Simulation summary

C1 N1 Nb1 Ta1 (space group P2₁/m) was studied in r²SCAN, where its mean density of states in a window of roughly ±0.4 eV centred on E_F equals 0.283 states/eV per atom and its relative energy E_rel (reference: C2/m ordering) equals -1.729 meV per atom.

Cd1 In1 La1 Se2 Te1 (space group Pm) was studied in PET-OMAD-S (machine-learned potential), where its lowest optical phonon frequency at Γ (imaginary shown as negative) equals 23.04 1/cm.

CsHgGaF6 (space group P312) was studied in HSE, where its cell parameter a equals 5.782 Å, its length of lattice vector c equals 6.277 Å, its ρ equals 4.726 g/cm^3 and its mean nearest-neighbor separation equals 2.080 Å.

Within DFT-LDA, Cu6 Se1 (space group R3̄m) (at the lattice parameters of Pd₆Se) is found to have a mean density of states in a window of roughly ±0.2 eV centred on E_F of 0.242 states/eV per atom.

ordered AlP₀.₄As₀.₂Sb₀.₄ (space group R3m) (ordering with R3m symmetry, 14% of pairs unlike) was studied in r²SCAN, where its configurational energy relative to the ordered R3m structure containing 29% unlike pairs equals -0.445 meV per atom.

AuCl3 (space group P21/c) (-1% uniaxial strain along [100]) was studied in HSE06+D3, where its d_max from Cl to its first coordination shell equals 2.345 Å and its avg. transverse strain ε_T equals 0.158 %.

Within SevenNet-l3i5 (machine-learned potential), Nb1 O8 Ti1 V2 (space group P2/m) is found to have a V/N of 11.1 Å³ per atom.

Within r²SCAN, Al1 B1 Mn1 (space group C2/m) (+2.4% (001) biaxial strain) is found to have a V/N of 10.6 Å³ per atom.